Calculated properties

We ran r²SCAN+rVV10 on the reaction Si-CH3 + CH3OH → Si-OCH3 + CH4 of one molecule with one Si-CH3 bond in hydrogenated amorphous silicon carbide (SiC:H) with 42% H (modelled as Si40C44H60) (at one 1.89 Å bond picked for a low product, with the attacked Si bonded to 4 C, and the leaving C to 3 H and 1 Si at angles of 104°, 109° and 122° to the bond, with the molecule beside it, before it reacts) (remark: the glass is a bond-switching model) and found that its d(Si–C) between the attacked and leaving atoms is 1.89 Å, its Si(attacked)–O(molecule) distance is 5.97 Å, its distance d(O–H) between the molecule's O and the H being transferred is 0.97 Å and its C···H distance (leaving atom to transferred atom) is 5.28 Å.

We ran r²SCAN+rVV10 on the reaction Si-CH3 + HBr → Si-Br + CH4 of one molecule with one Si-CH3 bond in porous OSG (SiCOH) with CH3/Si = 2/3 (Si27C18O45H54 cell) (initial state with the molecule beside one typical 1.84 Å bond, which joins the target Si (neighbors: 3 O, 1 C) to the leaving C (neighbors: 3 H, 1 Si, angles to this bond 110°, 111° and 112°)) (remark: the glass is a bond-switching model) and found that its d(Si–C) between the attacked and leaving atoms is 1.84 Å, its Si(attacked)–Br(molecule) distance is 5.27 Å, its distance d(Br–H) between the molecule's Br and the H being transferred is 1.45 Å and its C···H distance (leaving atom to transferred atom) is 3.99 Å.

We ran r²SCAN+rVV10 on the reaction Si-C + H2S → Si-SH + H-C of one molecule with one Si-C bond in amorphous silicon oxycarbide with 9% C and no H (modelled as Si42C10O64) (at one 1.93 Å bond picked as typical, with the attacked Si bonded to 2 O and 2 C, and the leaving C to 4 Si at angles of 108°, 111° and 127° to the bond, at the transition state) (remark: the glass is a bond-switching model) and found that its d(Si–C) between the attacked and leaving atoms is 2.66 Å, its Si(attacked)–S(molecule) distance is 2.31 Å, its distance d(S–H) between the molecule's S and the H being transferred is 1.33 Å and its C···H distance (leaving atom to transferred atom) is 2.29 Å.

We ran r²SCAN+rVV10 on the reaction Si-C + HCl → Si-Cl + H-C of one molecule with one Si-C bond in amorphous SiOCN with 11% H (modelled as Si40O40N18C10H14) (at one 1.98 Å bond picked for a low transition state, with the attacked Si bonded to 3 O and 1 C, and the leaving C to 2 H and 2 Si at angles of 101°, 102° and 140° to the bond, with the molecule beside it, before it reacts) (remark: the glass is a bond-switching model) and found that its d(Si–C) between the attacked and leaving atoms is 1.95 Å, its Si(attacked)–Cl(molecule) distance is 5.24 Å, its distance d(Cl–H) between the molecule's Cl and the H being transferred is 1.30 Å and its C···H distance (leaving atom to transferred atom) is 4.78 Å.